DFT results

crystal  symmetry  theory  modulus of rigidity (G) [GPa]  tensile modulus [GPa]  observed
Sc4SiTe3  Pm-3m  r2SCAN+rVV10  44  110  -
La$_2$Hf$_2$O$_7$ pyrochlore  -  r2SCAN  95  241  -
NpBi$_3$  #139  r2SCAN  16  43  -
Ca$_2$Pd$_2$Sn  #15  r2SCAN  25  65  -
MgIr$_2$  #63  r2SCAN+rVV10  100  260  -
SrRh$_2$B$_2$  #139  r2SCAN  65  161  -
zircon (ZrSiO$_4$)  -  r2SCAN  106  276  shear modulus 109 GPa (zircon, single crystal, 298 K, isotropic average, nonmetamict), Young's modulus 195 GPa (zircon, ceramic, 298 K, monolithic, average of four samples, flexure load-deflection)
Cs$_3$KHg$_2$F$_9$  #164  r2SCAN+rVV10  15  41  -
CaY$_2$Te$_4$  #10  r2SCAN+rVV10  25  60  -
La3RhPd  P21/c  r2SCAN  13  35  -
Sr$_3$Ga$_8$  #71  r2SCAN  37  89  -
Sr$_4$ZrN$_4$  #2  r2SCAN+rVV10  33  86  -
MgHg$_2$Cd$_2$Te$_5$  #119  r2SCAN  14  37  -
Zr$_3$Cu$_3$Sn$_3$H$_2$  #189  r2SCAN  66  168  -
natisite-type Li$_2$VSiO$_5$  -  r2SCAN+U  68  169  -
Ba$_3$Al$_3$N$_5$  #2  r2SCAN  47  121  -